Computed values

crystal & space group & case & functional & remark & result \\
\hline
pristine C54 TiSi$_{2}$(001) & - & surface Si atom (bonded to Si and 3 Ti, and to N of the adsorbate; level with the adsorbate-free surface's top heavy atom; one of 2 alike) beside intact adsorbed NO, adsorbed at a surface density of 0.64 × 10¹⁴ per cm² & r2SCAN on r2SCAN+rVV10 geometries & the thin slab distorts; the surface is metastable, as it has a lower form; at best metastable, as a reacted form is lower & Si Bader charge (ground state) 0.21 e; Q$_{Bader}$ of Si (final state, incl. core-hole charge) -0.32 e \\
the gas-phase dissociation InCl(PH3) → InCl + PH3 & - & - & ωB97M-V//ωB97X-D3(BJ) & not checked against measurements & bond strength (BDE, 0 K) 0.17 eV \\
polar orthorhombic (Pca21) ZrO2 with Dy on 18.8% of the cation sites and compensating vacancies on 4.69% of the O sites & - & stress-free, one quasi-random Zr26Dy6O61 cell & GGA-PBEsol & not checked against measurements; the polar phase is strongly distorted; a more distorted form of the stress-free polar phase is lower & Hill average of the bulk modulus, K$_{H}$ 190 GPa; Hill average of the shear modulus, μ$_{H}$ 77 GPa \\
reaction [TiF$_{2}$(H$_{2}$O)$_{4}$]²⁺(aq) + F⁻(aq) ⇌ [TiF$_{3}$(H$_{2}$O)$_{3}$]⁺(aq) + H$_{2}$O & - & - & ωB97M-V/C-PCM//B3LYP-D4 with no outer waters & the same calculation in ωB97M-V/SMD missed its lab check & log K for binding at 25 °C 37.3 \\
N vacancy in a TiN(001)/monoclinic HfO$_{2}$(010)/TiN(001) stack & - & located in the electrode at a distance of 4.2 Å from interface #1, CN = 6 (Ti), areal concentration 9.4×10¹³ cm⁻² & r²SCAN & one site in one model; not checked against measurements & defect formation energy at the electrode Fermi level, referenced to N$_{2}$ molecules 2.82 eV \\
Ga-I & - & relaxed using the r2SCAN functional, a the shortest axis and b the longest & GGA-PBEsol & - & average Fermi velocity 12.4 ×10⁵ m/s \\
gaseous Ru(CO)⁻ & - & doublet, anion of: carbonylruthenium & ωB97X-D3(BJ) & - & Hirshfeld atomic charge of Ru -0.52 e; Hirshfeld partial charge on the carbonyl (CO) ligand -0.48 e; Hirshfeld N$_{α}$ − N$_{β}$ for the Ru atom 1.04; sum of Hirshfeld spin populations on C and O of the carbonyl ligand -0.04 \\
SiMe2Cl2 adsorbed on bare NiAl(110) & - & coverage 1.08 per nm², reacted: split into SiC2H6Cl (on Al and Ni) and Cl (on Al and Ni), 1 Si-Cl bond opened & rev-vdW-DF2 & the same calculation in r2SCAN+rVV10 missed its lab check; other products may be lower & adsorption energy with surface reaction, referenced to the gas-phase molecule (exothermic negative) -1.09 eV \\
gas-phase reaction GeH3(SMe) → GeH2 + MeSH & - & - & CCSD(T)//PBE0-D3(BJ) & not checked against measurements & one-step enthalpic barrier at 298 K 195.1 kJ/mol \\
Rh & Fm-3m & intrinsic stacking fault on (111), under 2% compressive biaxial strain in the plane & LDA on r2SCAN geometries & not checked against measurements & planar fault energy 253 mJ/m² \\
MFM capacitor of tetragonal (P4mm) PbTiO$_{3}$ (001) with its Rh-terminated RhAl(001) top and bottom electrodes shorted & - & 17-cation-layer film, TiO$_{2}$ termination, CsCl-structured RhAl strained to the film lattice, abrupt monodomain model & r2SCAN+rVV10 & the same calculation in HSE06 missed its lab check; the electrode is strained by up to 7.8%; carriers spilled into the film in r2SCAN+rVV10, so barriers and fields reflect a pinned band edge, not the interface & electron Schottky barrier height with polarization pointing away from the interface 0.79 eV; electron Schottky barrier height with polarization pointing toward the interface -0.31 eV; E$_{F}$ − E$_{V}$ at the interface that the polarisation points away from 1.21 eV; Φ$_{p}$ (P pointing toward the interface) 2.31 eV \\
β-Si$_{3}$N$_{4}$ & P6$_{3}$/m & Sb-for-N substitution (Sb$_\text{N}$), charge -3, spin 1/2, on the N site with 3 Si at a mean 1.74 Å, about C1 symmetry, nucleus: N with 3 Si at 1.71 to 1.78 Å, 4.25 Å from the atom with the most spin & HSE & this charge is never the stable one & p-projected spin magnetization within the atom's PAW sphere 0.022 electrons \\